Simulation summary

InGaZnO4 (amorphous, quench rate = 3 K/ps), O atom (neighbours Ga at 1.83 Å (which has 4 O), Zn at 2.01 Å (4 O), Zn at 2.05 Å (5 O), Zn at 2.30 Å (5 O)), defect-free, melt-quenched sample 8, broadened by 1 eV, energy scale aligned to the experimental peak of ZnO / r2SCAN with a full core hole (remark: such values missed their lab check; a learned potential made the glass) / X-ray absorption onset E_onset at the O K edge (0.25 Mb criterion): 532.19 eV / center of gravity of the O K-edge absorption from 528 to 548 eV: 538.51 eV / photon energy of the 1st of 4 absorption maxima at the oxygen K edge: 534.1 eV / E_peak (O K-edge XAS, 2nd of 4 peaks): 536.3 eV / energy of the 3rd of 4 peaks in the O K-edge XAS spectrum: 539.8 eV / 4th peak energy in O K-XANES (of 4 peaks): 542.0 eV
Rh(110) with F at the transition state for inward diffusion, fluorine coverage 1.6 nm⁻², connecting the most favorable sites on the surface and at most 2.15 Å beneath it / rev-vdW-DF2 (remark: the saddle leads to a state with a displaced host atom) / lower of the two F vibrational frequencies perpendicular to the path (host atoms fixed): 173 cm-1 / F vibrational frequency (higher of two transverse modes, frozen lattice): 207 cm-1
third transition state in the aqueous cleavage of the W-N bond of WO2(OH)-NHWO2OH (a cluster model of the oxidised surface of a nitride of W) by H3PO4, 3 further explicit waters, etchant at 1 mol/L, a path on which the metal first binds the new group; at this point: W-N breaks / ωB97M-V/SMD//B3LYP-D4 (remark: the vibrations don't confirm a saddle) / Wiberg bond index of the W–N bond to the leaving group: 0.04 / IAO-derived charge of the tungsten center: 2.07 e / IAO charge q(N) of the leaving atom: -0.90 e
wurtzite GaN with Li on 4.17% of the cation sites and Ta on 4.17% of the cation sites, stress-free, one quasi-random Ga44Li2Ta2N48 cell, single domain / HSE06 (remark: not checked against measurements) / stiffness coefficient C11: 338 GPa / stiffness coefficient C12: 128 GPa / stiffness coefficient C13: 96 GPa / stiffness coefficient C33: 356 GPa / stiffness coefficient C44: 92 GPa
Hf0.5Zr0.5O2 (orthorhombic, (100) orientation) on SiO2 (amorphous), Si atom (bonded to 4 O at 1.56 to 1.66 Å; 3.5 Å from the defect's centre; 0.9 Å into the amorphous SiO2 from the interface) at an O vacancy with 2 Al in place of Hf and Zr beside it (charge +2; 1.2 Å into the orthorhombic Hf0.5Zr0.5O2 from the interface) in a stack / PBEsol ΔSCF on HSE06 geometries (remark: atoms' shifts narrowly missed their lab check; one small model of the interface; the alloy is an ordered stand-in; the frozen core made Si's shifts 12% too large in test molecules) / Si 2p chemical shift from the average binding energy in the bulk-like region of the amorphous SiO2 in the absence of the defect: 0.41 eV / initial-state (IS) core-level shift ΔEIS of Si 2p, with the mean binding energy inside the defect-free amorphous SiO2 taken as zero: 0.82 eV / core-hole screening part of the silicon 2p XPS peak shift from the mean position inside the defect-free amorphous SiO2 layer: -0.41 eV
fluorinated monoclinic HfO2(001), with 7.6 bridging F per nm², then modified (added HF: 0.9 per nm²), recoil ejection of OH from the surface, OH launched as a whole along the outward normal, its O having 2 bonds to surface Hf and lying 0.96 Å below the outermost atom, 1.06 nm² surface cell, T = 0 K / r2SCAN / mean length of its O-Hf bonds to the surface before the kick: 2.09 angstrom / O-H bond length within the group before the kick: 0.97 angstrom / Q_Bader(group) before recoil: -0.61 e / QTAIM charge of the kicked O atom prior to the kick: -1.32 e / pre-recoil average Bader net charge of the hafnium atoms bonded to it: 2.71 e
amorphous gallium zinc oxide with an atomic Ga:Zn ratio of 2:1, O atom (bonded to 3 Ga; to 2 Ga and 1 Zn without the defect; 2.11 Å from the defect) at an O vacancy (charge +2; the missing O was bonded to 3 Ga; nearest metals Ga at 1.9 Å, Ga at 1.9 Å, Ga at 2.1 Å, Ga at 3.2 Å and Zn at 3.5 Å) / LAK on r2SCAN geometries (remark: such values missed their lab check; a learned potential made the glass; includes a lasting rearrangement of the glass) / ¹⁷O quadrupolar coupling constant C_Q: 4.31 MHz
H-terminated Si0.5Ge0.5(100)-(2×1) (one H per dimer atom), recoil ejection of H from the surface, H recoil at polar 50° from the outward normal, random open azimuth, H outermost with 1 H-Ge bond to the surface, 1.22 nm² slab cell, 0 K / PBEsol on r2SCAN geometries (remark: not checked against measurements) / unrelaxed removal energy of neutral H (all atoms fixed): 3.16 eV